Simulation summary

α-cristobalite SiO2(101) with 4.9 F per nm², etch step (*O)SiF3 + HF(g) → *OH + SiF4(g) (HF breaking the last Si-O back bond; once the site has reacted with 2 HF), 1.63 nm² cell
functional: RPBE//r2SCAN+rVV10
remark: r2SCAN+rVV10 missed its lab check on barriers
barrier height ΔE‡ above the adsorbed pre-reaction complex: 1.31 eV
transition-state energy relative to the separated reactants: 1.39 eV
activation energy of the reverse reaction starting from the adsorbed products: 1.69 eV
maximum energy increase from any state to any later state along the reaction path, counting desorption: 1.39 eV

low-density a-InGaZnO₄ model with ρ = 5.53 g·cm⁻³, O atom (bonded to 1 In, 1 Ga and 1 Zn at 1.83 to 2.12 Å), undefected host, quenched structure no. 5
functional: LAK on r2SCAN geometries
remark: such values missed their lab check; a learned potential made the glass
¹⁷O C_Q: 4.78 MHz